DFT results

transition-state theory on RPBE with PBEsol's prefactor gives a single Rh adatom at an A-type step on Rh(111) with 50% Ge in the edge row, at every other site (remark: the same calculation in r2SCAN+rVV10 missed its lab check on barriers; the adatom is metastable, as it's lower once it enters or rearranges the surface; the added element's arrangement is assumed) a rate per path of hopping on the terrace (25 °C) of 8e+09 s⁻¹, a rate per path of hopping on the terrace (100 °C) of 2.4e+10 s⁻¹ and a rate per path of hopping on the terrace (250 °C) of 8.3e+10 s⁻¹.
HSE06 on r2SCAN geometries gives an O atom (bonded to 1 In and 2 Ga; 2.45 Å from the defect) at an O vacancy holding two H (charge 0; as two H on metals; the missing O was bonded to 2 In and 2 Ga; nearest metals Ga at 1.8 Å, In at 2.1 Å, Ga at 2.4 Å, In at 2.5 Å and In at 3.6 Å) in amorphous InGaZnO4 (cooled at 270 K/ps) (remark: such values missed their lab check; a learned potential made the glass) a quadrupole coupling C_Q of ¹⁷O of 4.56 MHz.
LC-ωPBE-D3(BJ)/SMD//B3LYP-D4 predicts that the Si–H bond-breaking reaction of SiH(GeH₃)F–H, a cluster model for SiGe, with OH⁻(aq) (3 further explicit waters, etchant at 1 mol/L, associative path) (remark: this method missed its lab check; the change with temperature is unreliable; rough, as its top isn't a saddle) has a log10 of the Eyring rate per bond in s⁻¹ (80 °C, 1 mol/L of etchant) of 4.4.
LAK + Boltzmann transport with a constant mean free path gives Td-IrTaTe₄ (r2SCAN structure, axes a < b < c) (remark: not checked against measurements; without dispersion, so weakly bound layers or chains may lie too far apart; its Fermi surface is small, so slight doping could change this greatly) a transverse orbital magnetoresistance Δρ/ρ (averaged over three axes, with field times mean free path at 100 T nm) of 8.0 %, a transverse orbital magnetoresistance Δρ/ρ (averaged over three axes, with field times mean free path at 1000 T nm) of 190 %, a longitudinal orbital magnetoresistance Δρ/ρ (averaged over three axes, with field times mean free path at 100 T nm) of 4.4 % and a longitudinal orbital magnetoresistance Δρ/ρ (averaged over three axes, with field times mean free path at 1000 T nm) of 25 %.
LAK on r2SCAN geometries gives 3C-SiC (F-43m) with Bi on 3.7% of the Si sites (1.8×10²¹ cm⁻³) (periodic array of neutral dopants, at the undoped r2SCAN lattice, no spin-orbit coupling) (remark: the same calculation in HSE06 missed its lab check) a calculated change in the band gap on doping (between the host-like band edges) of -0.056 eV.
HSE06 on r2SCAN+rVV10 geometries gives antipolar orthorhombic ZrO₂ (space group Pbca) in which gadolinium substitutes for 6.25% of the cations and fluorine for 3.12% of the anions (stress-free, one quasi-random Zr30Gd2O62F2 cell) (remark: not checked against measurements; 4f levels left out) a highest filled level relative to the polar Pca21 phase's (aligned at the anions) of -0.12 eV and a lowest empty level relative to the polar Pca21 phase's (aligned at the anions) of -0.20 eV.
RPBE on rev-vdW-DF2 geometries predicts that one In atom on free-standing monolayer 1H-TaS2 with O in place of one S of the upper face (remark: not checked against measurements) has a barrier to pass through the sheet from where it lands (from above) of 4.91 eV and a barrier to pass through the sheet from where it lands (from below) of 4.94 eV.
GGA-PBEsol gives Sn_4 on hydroxylated α-Al₂O₃(0001) (15.3 bridging OH nm⁻²) (lowest form found, unreacted with the surface) (remark: the same calculation in r2SCAN+rVV10 missed its lab check; may include a change of the surface itself) a binding energy per atom against isolated adatoms (positive if bound) of 1.55 eV, an energy to detach one atom as an isolated adatom of 2.99 eV and an energy to split into adsorbed clusters of 2 and 2 atoms of 2.46 eV.
B2GP-PLYP-D3(BJ)//ωB97X-D3(BJ) gives the gas-phase dissociative ionization e⁻ + AlMe3(py) → AlMe2(py)⁺ + CH3 + 2 e⁻ (py: pyridine) (remark: not checked against measurements) a thermochemical threshold energy at 0 K of 7.94 eV.
rev-vdW-DF2 gives a 4-atom Rh cluster on monolayer MoTe2 (unreacted with the surface) (remark: the same calculation in r2SCAN+rVV10 missed its lab check; the flat form isn't level) an energy of the heaped or upright form less the flat-lying form of 0.00 eV.
ωB97M-V//ωB97X-D3(BJ) gives the vapor-phase ligand metathesis of BBr₃ with Zn(C₂H₅)₂ giving BBr₂CH₂CH₃ and Zn(C₂H₅)Br (remark: not checked against measurements) an activation enthalpy at 298 K (from separated reactants, singlet path) of 6.8 kJ/mol.
r2SCAN+rVV10//rev-vdW-DF2 predicts that the CH₃NCCH + O → CH₂NCCH + OH reaction with all species adsorbed on Ru(101̄1) (remark: the same calculation in rev-vdW-DF2 missed its lab check) has an activation barrier from the separately adsorbed reactants of 1.74 eV.
LDA predicts that Al-substituted anatase TiO₂ with 4 Al on the Ti sublattice and 2 vacancies on the O sublattice per 12 f.u. (lowest arrangement found, stress-free) (remark: the same calculation in r2SCAN+rVV10 missed its lab check; these methods wrongly put other TiO2 phases below rutile) has an energy relative to the rutile phase of -92.7 meV per formula unit.
r2SCAN+rVV10 gives an N atom (in C8H24N4Ta; bonded to 2 C and Ta; N-C 1.44 to 1.45 Å, N-Ta 2.03 Å) of reacted Ta(NMe2)5 (split into C8H24N4Ta (on Si and Ti) and C2H6N (on Ti)) on bare C54-TiSi2(001) (coverage 0.64 per nm²) (remark: the thin slab distorts; the surface is metastable, as it has a lower form; other products may be lower) a height above the adsorbate-free surface's top heavy atom of 3.8 Å.
LDA gives wurtzite GaN co-doped with Li (8.33% of cation sites) and Si (16.7% of cation sites) (stress-free, one quasi-random Ga36Si8Li4N48 cell) (remark: not checked against measurements) a longitudinal sound speed along c at open circuit of 8.41 km/s.
r2SCAN + T-matrix and Boltzmann transport predicts that C on As's site in cubic BAs (F-43m) (charge -1, no free-carrier scattering, 1e20 defects/cm³) (remark: this method missed its lab check on dopants that give free carriers) has a mean phonon-defect scattering rate (1.5 THz) of 0.15 ns⁻¹, a mean phonon-defect scattering rate (2 THz) of 0.45 ns⁻¹, a mean phonon-defect scattering rate (3 THz) of 2.1 ns⁻¹, a mean phonon-defect scattering rate (4 THz) of 8.5 ns⁻¹, a mean phonon-defect scattering rate (6 THz) of 47 ns⁻¹ and a mean phonon-defect scattering rate (8 THz) of 67 ns⁻¹.